Simulation summary

PaP2 [P4/nmm], neutral Pa vacancy, 24-atom cell, P-rich by hybrid DFT (HSE06) (remark: doubtful: it includes the strain energy of another functional's geometry) → formation energy E$_{f}$ 2.25 eV